Calculated properties

We ran HSE06 on the (B_C–F_i) defect complex in 4H-carborundum (4H polytype, charge -1, spin 1/2, on the quasi-cubic site of C, about Cs symmetry, nucleus: F with 3 Si at 1.88 to 1.93 Å and 1 B at 2.14 Å, part of the defect, 2.14 Å from the atom with the most spin) (remark: this charge is never the stable one; in a test radical the isotropic part was over 25% off the all-electron value) and found that its isotropic ¹⁹F hyperfine coupling constant is 407 MHz and its axial component b of the fluorine-19 hyperfine interaction (A∥ = a_iso + 2b) is 208 MHz.